First-principles data

tetragonal Zr₂GeAsTe₂ (P4̄m2, #115) by r2SCAN+rVV10 => bulk modulus K 49 GPa
orthorhombic intermetallic Sr₂NiRhIn₄ (Amm2, #38) by r²SCAN => maximum ρλ over the transport axes 24.1 ×10⁻¹⁶ Ω m²
monoclinic Sr₂EuPtO₆ (strontium europium platinum oxide) (P2₁/c, #14) by r²SCAN => DOS at the Fermi level (SOC included) 0.57 per eV per atom
tetragonal intermetallic Sr₂RhAu₃Ga₄ (P4̄m2, #115) by r²SCAN => Rh 4d orbital occupancy per atom 8.5, occupied Rh 4d band centre relative to E_F -2.24 eV, Au 5d orbital occupancy per atom 9.6, occupied Au 5d band centre relative to E_F -5.23 eV, Ga 4s orbital occupancy per atom 1.4, occupied Ga 4s band centre relative to E_F -6.43 eV
antiperovskite Ti₃InC by r²SCAN => ħω_p (intraband, unscreened) 2.85 eV, lowest plasmon energy ħω_pl 15.04 eV, total solar absorptance of an opaque surface 50 %, T_vis of a 10 nm film 20 %, average interband dielectric loss factor ε″ over the 800–2500 nm band 21
LaMn12 (I-4m2) by r²SCAN => Mn–Mn nearest-neighbor distance 2.53 Å, nearest-neighbour bond length d(La–Mn) 3.23 Å
tetragonal ordered Ba₀.₅Sr₁.₅Mg (P4/mmm, #123) by r²SCAN => avg. Bader charge (Ba) 0.31 e, avg. Bader charge (Sr) 0.84 e, avg. Bader charge (Mg) -1.41 e
cubic In₃Te₄ (indium telluride) (P4̄3m, #215) by r2SCAN+rVV10 => mean Bader basin volume V_Bader of In 26.5 Å³, mean Bader basin volume V_Bader of Te 44.6 Å³
monoclinic Li₃Mn₂ScSe₆ (lithium manganese scandium selenide) (C2/m, #12) by r²SCAN => calculated energy gap 0.00 eV
YTiP (P4/nmm) by r²SCAN => intensity reflection coefficient at 450 nm 39 %, intensity reflection coefficient at 550 nm 42 %, intensity reflection coefficient at 633 nm 44 %, intensity reflection coefficient at 650 nm 44 %
trigonal Ce₂H₂BrCl₃ (P3m1, #156) by r2SCAN+rVV10 => m_h* (ab plane) 19 m₀
monoclinic K₃PuSb₂Te₆ (C2/m, #12) by r2SCAN+rVV10 => conduction-band effective mass 18.00 m₀